Q: What does HSE12 give for a sheet of SnTeS4 [C2/m] (5 layers) (remark: doubtful: the cell may not be fully relaxed)?
A: The computed bandgap is 1.44 eV.

Q: What does HSE06 give for the (100) surface plane of V₃Ru₄Ni intermetallic [I4/mmm] (slab thickness = 4.2 Å)?
A: The computed bandgap is 0.00 eV.

Q: What does r²SCAN give for iron nickel germanide (FeNiGe₄) [Cmmm]?
A: The computed bandgap is 0.00 eV.

Q: What does r²SCAN give for the (001) surface plane of yttrium palladium antimonide (YPd₄Sb₂) [P4₂/mnm] (slab thickness = 10.8 Å)?
A: The computed bandgap is 0.00 eV.

Task: estimate the HSE06 result for the (110) surface plane of Mn₃Fe₃Ni₄ intermetallic [P4/mmm] (slab thickness = 5.2 Å).
Answer: computed bandgap 0.00 eV

Task: estimate the HSE06 result for the (001) surface plane of WIr₈ intermetallic [I4/mmm] (slab thickness = 7.7 Å).
Answer: computed bandgap 0.00 eV

Q: What does rVV10 give for ScGe₂Sb₃Te₈ [Cm]?
A: The computed bandgap is 0.00 eV.

Q: What does r²SCAN+D4 give for an atomically thin sheet of BiSbSe₃ [Pmn2₁] (3-layer)?
A: The computed bandgap is 1.00 eV.

Q: What does r²SCAN give for MgB₂S₄ [I4/m]?
A: The computed bandgap is 2.45 eV.

Task: estimate the GGA-PBEsol result for the (311) surface plane of Mg₃Ga intermetallic [Pm3̄m] (slab thickness = 11.7 Å).
Answer: computed bandgap 0.00 eV

Task: estimate the HISS result for the (101) surface plane of barium yttrium cobalt phosphide (BaYCo₄P₄) [P4/mmm] (slab thickness = 7.0 Å).
Answer: computed bandgap 0.00 eV

Task: estimate the N12 result for the (110) surface plane of MnRuCoSn intermetallic [F4̄3m] (slab thickness = 6.4 Å).
Answer: computed bandgap 0.00 eV

Q: What does HSE06 give for the (110) surface plane of neptunium monoselenide (NpSe) [Fm3̄m] (slab thickness = 6.0 Å)?
A: The computed bandgap is 0.00 eV.

In the lab, bulk Ni3Si (Pm-3m) shows a band gap of 0 eV (metallic, no gap).
Q: What does HSE06 give for the (100) surface plane of trinickel silicide (Ni₃Si) [I4/mmm] (slab thickness = 7.0 Å)?
A: The computed bandgap is 0.00 eV.

Task: estimate the HSE06 result for the (010) surface of SrCuInSe3 [P21/m] (8.1 Å film).
Answer: computed bandgap 2.26 eV

Task: estimate the HSE12s result for Hf₃Ti₂In₃ intermetallic [P6₃/mcm].
Answer: computed bandgap 0.00 eV